Computed values

Sc3ZrO (Cm)
functional: MACE-MPA-0 (machine-learned potential)
bulk modulus: 89 GPa

ScGe3 (#63)
functional: DFT-PBEsol
bulk modulus: 88 GPa

CdHgZn2Te4 (#8)
functional: Stillinger-Weber (force field)
bulk modulus: 48 GPa

BaPd2SnSb (#129)
functional: PET-MAD-S 1.6 (machine-learned potential)
bulk modulus: 71 GPa

Pr2Ag2O5 (#12)
functional: SevenNet-0 (machine-learned potential)
bulk modulus: 80 GPa

TaVN (#8)
functional: MACE-MPA-0 (machine-learned potential)
bulk modulus: 247 GPa

Cu7Al6 (R-3m)
functional: PET-OMat-S (machine-learned potential)
bulk modulus: 114 GPa

MgRh2 (#227)
functional: DFT-PBEsol
bulk modulus: 169 GPa

Ru2RhNi2Al5 (#99)
functional: DFT-PBEsol
bulk modulus: 197 GPa

Ni12AlAs3 (#123)
functional: MACE-MPA-0 (machine-learned potential)
bulk modulus: 181 GPa

Ta2VFe (#221)
functional: PET-OMat-S (machine-learned potential)
bulk modulus: 199 GPa

SrMoF6 (#225)
functional: MACE-MPA-0 (machine-learned potential)
bulk modulus: 49 GPa

Nb5VNi2 (#115)
functional: DFT-r2SCAN
bulk modulus: 193 GPa

TiVC2 (#194)
functional: SevenNet-l3i5 (machine-learned potential)
bulk modulus: 282 GPa

CaTaNO2 (#26)
functional: DFT-PBEsol
bulk modulus: 160 GPa

Ta4Ti3VFe4 (#10)
functional: PET-OMat-S (machine-learned potential)
bulk modulus: 182 GPa

SrAuP (#119)
functional: MACE-MPA-0 (machine-learned potential)
bulk modulus: 59 GPa

Cs2PbF6 (#164)
functional: PET-MAD-S 1.6 (machine-learned potential)
bulk modulus: 22 GPa

Ti2Se3 (R-3c)
functional: DFT-PBEsol
bulk modulus: 89 GPa

Mg6S4TeSe (P1)
functional: PET-MAD-S 1.6 (machine-learned potential)
bulk modulus: 52 GPa

ScZrCu4Ga2 (#187)
functional: DFT-PBEsol
bulk modulus: 128 GPa

CdZnGe2O6 (#15)
functional: SevenNet-0 (machine-learned potential)
bulk modulus: 71 GPa

HfZn3AlGa2 (#12)
functional: DFT-HSE06
bulk modulus: 82 GPa

Ti5MnRh4 (#123)
functional: DFT-PBEsol
bulk modulus: 207 GPa